DFT results

According to r2SCAN ΔSCF on r2SCAN+rVV10 geometries, a surface W atom (bonded to 10 W, and to 2 C of the adsorbate; 0.1 Å above the adsorbate-free surface's top heavy atom; one of 3 alike) beside intact adsorbed thiophene on adsorbate-free W(110) (coverage = 0.88/nm2) (remark: its lab check passed, but had no case like this; at best metastable, as a reacted form is lower) has a binding energy of the W 4f7/2 photoemission line (zero at the Fermi level, calibrated using one measured line) of 31.23 eV, a W 4f7/2 core-level shift with respect to the substrate line of -0.16 eV, a ΔBE_initial(W 4f7/2) vs. substrate peak of -0.02 eV and a final-state contribution to the W 4f7/2 core-level shift relative to the substrate peak of -0.14 eV.